Simulation summary

Q: What does PBEsol give for intermetallic MgHfZrIn₃ (space group I4/mmm)?
A: The density of states within about 0.4 eV of the Fermi energy is 0.548 states/eV per atom and the highest phonon frequency at q = 0 for the cell used in the calculation is 227.8 1/cm.